DFT results

With MACE-MPA-0+D3(BJ) (machine-learned potential), we obtain for neutral antisite aluminum on the scandium sublattice (AlSc) (site 2 of 2) in monoclinic yttrium scandium aluminum nitride YSc₄AlN₆ (space group P2/m, monoclinic) (24-atom cell, from the pure elements) a defect formation enthalpy ΔHf of 2.08 eV.
With PET-OMat-S (machine-learned potential), we obtain for the (10-10) hexagonal hafnium platinum telluride Hf₆PtTe₂ surface (space group P-62m, hexagonal) (6.6 Å film) a surface energy γ of 0.96 J m⁻².
With optB86b-vdW, we obtain for tetragonal intermetallic V₃W₂Al (space group P4/mmm, tetragonal) an average DOS within approximately ±0.4 eV of the Fermi level of 0.869 states/eV per atom.
With LAK, we obtain for cubic intermetallic Mg₂ScZn (space group F-43m, cubic) an average DOS within approximately ±0.4 eV of the Fermi level of 0.386 states/eV per atom.